amorphous-phase In2O3, O atom (bonded to 3 In; 2.46 Å from the defect) at an O vacancy holding two H (charge +2; as one H on metal and a hydroxyl; the missing O was bonded to 4 In; nearest metals In at 2.1 Å, In at 2.5 Å, In at 2.8 Å, In at 2.9 Å and In at 3.5 Å)
functional: HSE06 on r2SCAN geometries
remark: such values missed their lab check; a learned potential made the glass
¹⁷O C_Q: 5.10 MHz